Calculated properties

We ran DFT-HSE06 on CsAlSeS [Ama2] (remark: doubtful: it includes the strain energy of another functional's geometry) and found that its energy of mixing from CsAlS2 and CsAlSe2 in the Ama2 structure is -6.022 meV/atom.